r2SCAN+rVV10 run on OH-covered a-SiO2 with 4.1 OH sites per nm², reaction O-H* + SiH3(NsBu2) → O-SiH3* + HNsBu2 (first ligand exchange; NsBu2 = di-sec-butylamido), simulation box cross-sectional area: 1.45 nm2 (remark: one patch of a glass that a learned potential made) finished: length of the new silicon–oxygen bond in the reaction product = 1.66 Å